Simulation summary

HISS gives the Ni2 Se3 (10-11) surface in #167 (slab thickness = 10.0 Å) a near-Fermi-level density of states (DOS, window half-width ≈ 0.2 eV) of 0.331 states/eV per atom. rev-vdW-DF2 gives the point defect W$_{Ge}$ in Ge1 Hf2 in #140 (1 of 8 replaced) (remark: doubtful: it includes the strain energy of another functional's geometry) a ΔE$_{sub}$ of 3.29 eV. HSE gives the Ca4 In1 Pd1 (001) surface in #15 (slab thickness = 5.6 Å) (remark: doubtful: it includes the strain energy of another functional's geometry) a specific surface energy of 0.56 J/m2. HSEsol gives the Ge1 Pt1 Zr1 (001) surface in #62 (slab thickness = 15.3 Å) a near-Fermi-level density of states (DOS, window half-width ≈ 0.2 eV) of 0.245 states/eV per atom.